Simulation summary

crystal	space group	system	method	remark	highest power factor over relaxation time (300 K) [×10¹⁰ W/(m K² s)]	highest power factor over relaxation time (600 K) [×10¹⁰ W/(m K² s)]	highest power factor over relaxation time (900 K) [×10¹⁰ W/(m K² s)]
tantalum sulfide (Ta₃S₂)	Aem2	hole-type charge carriers	r²SCAN + SOC	The undoped crystal's own electrons and holes change the coefficient by 10 μV/K or more up to 10²⁰ per cm³ at 300 K, up to 10²⁰ at 600 K and up to 10²¹ at 900 K, and the second set's often at heavier doping and lower temperature too. Those values hang on the overlap, and on giving electrons and holes the same relaxation time. r2SCAN can close a real gap. HSE06 gives these bands no gap	5.1	8.8	13